ωB97M-V//ωB97X-D3(BJ) run on gas-phase reaction e + Sn(GeH3)Cl3 → Sn(GeH3)Cl2 + Cl⁺ + 2e (remark: not checked against measurements) finished: Eth (thermochemical, 0 K) = 16.67 eV
r²SCAN-D4//ωB97X-D3(BJ) run on gas-phase dissociative electron attachment e⁻ + SnMe(OMe) → SnMe⁻ + OCH3 (remark: not checked against measurements) finished: Eth (thermochemical, 0 K) = 2.19 eV
PBE0-D3(BJ)//ωB97X-D3(BJ) run on gas-phase dissociative electron attachment e⁻ + Ir(thd)(CO)2 → Ir(CO)2 + thd⁻, thd: 2,2,6,6-tetramethyl-3,5-heptanedionato (remark: not checked against measurements) finished: Eth (thermochemical, 0 K) = 1.87 eV
CCSD(T)//ωB97X-D3(BJ) run on gas-phase dissociative ionization e⁻ + SnMe(OMe) → Sn(OMe)⁺ + CH3 + 2 e⁻ (remark: not checked against measurements) finished: Eth (thermochemical, 0 K) = 8.91 eV
B2GP-PLYP-D3(BJ)//ωB97X-D3(BJ) run on gas-phase dissociative electron attachment e⁻ + GaMe2(OiPr) → GaMe(OiPr) + CH3⁻ (remark: not checked against measurements) finished: Eth (thermochemical, 0 K) = 3.19 eV
PBE0-D3(BJ)//ωB97X-D3(BJ) run on gas-phase ion-pair formation e⁻ + IrMeCl → IrCl⁻ + CH3⁺ + e⁻ (remark: not checked against measurements; a ground state's spin is unsure) finished: Eth (thermochemical, 0 K) = 10.83 eV
r²SCAN-D4//ωB97X-D3(BJ) run on gas-phase dissociative electron attachment e⁻ + B(tBu)Cl2 → BCl2⁻ + tBu (remark: not checked against measurements) finished: Eth (thermochemical, 0 K) = 2.58 eV
ωB97M-V//ωB97X-D3(BJ) run on electron-induced heterolytic dissociation Ni(CO)2(NH3) → Ni(CO)2⁻ + NH3⁺ in the gas phase (remark: not checked against measurements; the double hybrid and the other functionals disagree) finished: Eth (thermochemical, 0 K) = 10.54 eV
PBE0-D3(BJ)//ωB97X-D3(BJ) run on electron attachment to an isolated ScI2(OH) molecule with dissociation into neutral ScI2 and the OH⁻ anion (remark: not checked against measurements) finished: Eth (thermochemical, 0 K) = 3.75 eV
B2GP-PLYP-D3(BJ)//ωB97X-D3(BJ) run on gas-phase electron-impact dissociative ionization e + SbHBr → SbBr⁺ + H + 2e (remark: not checked against measurements) finished: Eth (thermochemical, 0 K) = 10.59 eV
PBE0-D3(BJ)//ωB97X-D3(BJ) run on gas-phase dissociative electron attachment e⁻ + Zr(OMe)4(NH3) → Zr(OMe)3(NH3)⁻ + OCH3 (remark: not checked against measurements) finished: Eth (thermochemical, 0 K) = 4.43 eV
PBE0-D3(BJ)//ωB97X-D3(BJ) run on the gas-phase dissociative electron attachment e⁻ + AsCl2(SMe) → AsCl2⁻ + SMe (remark: not checked against measurements; a ground state's spin is unsure) finished: Eth (thermochemical, 0 K) = 0.82 eV
B2GP-PLYP-D3(BJ)//ωB97X-D3(BJ) run on gas-phase electron-impact dissociative ionization e + IrO2I → IrOI⁺ + O + 2e (remark: not checked against measurements; a ground state's spin is unsure) finished: Eth (thermochemical, 0 K) = 14.92 eV
r²SCAN-D4//ωB97X-D3(BJ) run on gas-phase negative ion formation via e⁻ + BF(OH2) → B(OH2) + F⁻ (remark: not checked against measurements; the neutral has a lower form) finished: Eth (thermochemical, 0 K) = 4.13 eV
CCSD(T)//ωB97X-D3(BJ) run on gas-phase electron-impact dissociative ionization e + RhF(OH) → Rh(OH)⁺ + F + 2e (remark: not checked against measurements; a ground state's spin is unsure) finished: Eth (thermochemical, 0 K) = 12.80 eV
B2GP-PLYP-D3(BJ)//ωB97X-D3(BJ) run on gas-phase negative ion formation via e⁻ + InH2Cl → InH2 + Cl⁻ (remark: not checked against measurements) finished: Eth (thermochemical, 0 K) = 0.66 eV
ωB97M-V//ωB97X-D3(BJ) run on gas-phase dissociative electron attachment e⁻ + Si(tBu)F3 → SiF3⁻ + tBu (remark: not checked against measurements) finished: Eth (thermochemical, 0 K) = 1.44 eV
B2GP-PLYP-D3(BJ)//ωB97X-D3(BJ) run on gas-phase dissociative ionization e⁻ + Si(CH2Ph)Cl3 → Si(CH2Ph)Cl2⁺ (rearranged) + Cl + 2 e⁻ (remark: not checked against measurements) finished: Eth (thermochemical, 0 K) = 11.48 eV
ωB97M-V//ωB97X-D3(BJ) run on gas-phase dissociative electron attachment e⁻ + CF2=CFCH=CH2 → CH2CCFCF2⁻ + H, parent molecule: 1,1,2-trifluoro-1,3-butadiene (remark: not checked against measurements) finished: Eth (thermochemical, 0 K) = 3.01 eV
PBE0-D3(BJ)//ωB97X-D3(BJ) run on the gas-phase dissociative electron attachment e⁻ + SbO2(OH) → SbO(OH) + O⁻ (remark: not checked against measurements) finished: Eth (thermochemical, 0 K) = 0.75 eV
CCSD(T)//ωB97X-D3(BJ) run on gas-phase dissociative electron attachment e⁻ + CH2C≡CH → CHCCH + H⁻, parent molecule: propargyl radical (remark: not checked against measurements) finished: Eth (thermochemical, 0 K) = 3.43 eV
CCSD(T)//ωB97X-D3(BJ) run on gas-phase negative ion formation via e⁻ + CuCl(NH3) → Cu(NH3) + Cl⁻ (remark: not checked against measurements) finished: Eth (thermochemical, 0 K) = 1.56 eV
B2GP-PLYP-D3(BJ)//ωB97X-D3(BJ) run on electron-impact ion-pair formation from gas-phase RuO2Br2 giving RuO2Br⁺ and Br⁻ (remark: not checked against measurements; a ground state's spin is unsure) finished: Eth (thermochemical, 0 K) = 9.02 eV
r²SCAN-D4//ωB97X-D3(BJ) run on gas-phase dissociative electron attachment e⁻ + Al(acac) → Al⁻ + acac, acac: acetylacetonato (remark: not checked against measurements) finished: Eth (thermochemical, 0 K) = 4.49 eV
CCSD(T)//ωB97X-D3(BJ) run on gas-phase C2H4⁺ formation via e⁻ + AlBr3(C2H4) → AlBr3 + C2H4⁺ + 2e⁻ (remark: not checked against measurements) finished: Eth (thermochemical, 0 K) = 10.94 eV
r²SCAN-D4//ωB97X-D3(BJ) run on the gas-phase dissociative electron attachment e⁻ + Si(CH2SiMe3)F3 → SiF3 + CH2SiMe3⁻ (remark: not checked against measurements) finished: Eth (thermochemical, 0 K) = 3.43 eV
r²SCAN-D4//ωB97X-D3(BJ) run on gas-phase OH⁺ formation via e⁻ + SiH2(OH) → SiH2 + OH⁺ + 2e⁻ (remark: not checked against measurements) finished: Eth (thermochemical, 0 K) = 17.47 eV
B2GP-PLYP-D3(BJ)//ωB97X-D3(BJ) run on electron attachment to an isolated SiH(NiPr2) molecule with dissociation into neutral SiH and the NiPr2⁻ anion (remark: not checked against measurements) finished: Eth (thermochemical, 0 K) = 3.29 eV
CCSD(T)//ωB97X-D3(BJ) run on gas-phase dissociative electron attachment e⁻ + SeH(OtBu) → Se(OtBu)⁻ + H (remark: not checked against measurements) finished: Eth (thermochemical, 0 K) = 1.11 eV
r²SCAN-D4//ωB97X-D3(BJ) run on gas-phase dissociative electron attachment e⁻ + CuCp(py) → Cu(py) + Cp⁻, py: pyridine (remark: not checked against measurements) finished: Eth (thermochemical, 0 K) = 1.62 eV
B2GP-PLYP-D3(BJ)//ωB97X-D3(BJ) run on gas-phase negative ion formation via e⁻ + MoF(NH2) → Mo(NH2)⁻ + F (remark: not checked against measurements) finished: Eth (thermochemical, 0 K) = 5.10 eV
PBE0-D3(BJ)//ωB97X-D3(BJ) run on the gas-phase dissociative electron attachment e⁻ + chd → C6H7⁻ (SMILES [CH]1C=CC=CC1) + H, parent molecule: 1,3-cyclohexadiene (remark: not checked against measurements) finished: Eth (thermochemical, 0 K) = 2.57 eV